When Si at the Σ13 (320)[001] symmetric tilt grain boundary in fcc Cu (1.45 solute atoms per nm²) is calculated with DFT-PBEsol (remark: the same calculation in r2SCAN missed its lab check), the solute segregation energy from its most stable site in bulk Cu to the most favourable segregation site (negative for exothermic segregation) is -0.31 eV.